Simulation summary

Crystal	Case	Theory	Remark	⁶⁷Zn NMR quadrupolar coupling parameter C_Q [MHz]
reduced-density amorphous InGaZnO4 (ρ = 4.75 g cm⁻³)	Zn atom (bonded to 4 O; 3.18 Å from the defect) at interstitial H (charge -1; as a hydroxyl; nearest metals Ga at 2.5 Å, Zn at 2.5 Å, Ga at 2.9 Å, Zn at 2.9 Å and Zn at 3.2 Å)	LAK on r2SCAN geometries	such values missed their lab check; a learned potential made the glass; metals trap two of the electrons, and in HSE06 such forms are almost never as stable as charge +1; includes a lasting rearrangement of the glass	36.5